DFT results

Compound	System	Functional	Remark	Result
Ge_Ga defect near the interface of SiO2 with the polar faces of GaN	at a depth of 3.2 Å in GaN, measured from interface 1 between its Ga face (0001) and SiO2	HISS	one site in one model; shallow levels aren't counted	equilibrium charge state with EF = E_VBM of GaN 1 e; stable charge state for the Fermi level at the GaN conduction band minimum 0.00 e
N vacancy near the interface of a Si3N4 layer on the polar faces of GaN	5.1 Å inside the a-Si3N4 layer, measured from interface 1 with the Ga-face (0001) of GaN	hybrid DFT (HSE06)	one site in one model; shallow levels aren't counted; includes a wider rearrangement of the stack; its rebonding leaves an atom further out short of a bond	equilibrium charge state with EF = E_VBM of GaN 3 e
near-interface Ga vacancy in a pseudomorphic Al0.5Ga0.5N/GaN(0001) heterostructure	depth 1.6 Å in GaN, interface 2 = N-polar (000-1) GaN meeting Al0.5Ga0.5N, 4 N nearest neighbours	DFT (r2SCAN)	one site in one model; shallow levels aren't counted; the defect moves or rebonds away from this site	equilibrium charge state with EF = E_VBM of GaN 3 e; stable charge state for the Fermi level at the GaN conduction band minimum -3 e
O on N's site with added H near the interface of Al2SiO5 on GaN(0001)	at a depth of 4.1 Å in GaN, measured from interface 1 between its Ga face (0001) and Al2SiO5	TASK	one site in one model; shallow levels aren't counted; its depth differs with its charge	equilibrium charge state with EF = E_VBM of GaN 2 e; stable charge state for the Fermi level at the GaN conduction band minimum 0.00 e